Simulation summary

Compound & Space group & System & Method & Remark & Result \\
\hline
SnO$_2$ & P3$_2$21 & (0001)-oriented surface, 10.6 Å thin film & WC & doubtful: it includes the strain energy of another functional's geometry & surface energy per unit area 0.40 J/m2 \\
ordered Ta$_{0.5}$Nb$_{1.5}$Mo & P$\bar{3}$m1 & - & rSCAN & doubtful: it includes the strain energy of another functional's geometry & formation enthalpy -0.07 eV/atom \\
ordered Hf$_{0.75}$Zr$_{0.25}$C & Pmmm & - & r²SCAN & - & density of electronic states g(E) within roughly 0.4 eV on either side of the Fermi level 0.126 states/eV per atom \\
ordered Zr$_{0.75}$Ti$_{0.25}$C & Pm$\bar{3}$m & $\mathrm{V_{C}}$ (q = 0) center (next to 6 Zr), 32 atoms per supercell & r²SCAN & - & average nearest-neighbor outward relaxation at the defect site 0.065 Å; maximum host-atom displacement 0.065 Å \\